First-principles data

Crystal & Space group & System & Theory & Computed band gap [eV] \\
\hline
CsAuHgSe2 & Cmme & at the lattice parameters of CsAuHgS2 & DD-RSH-CAM & 2.49 \\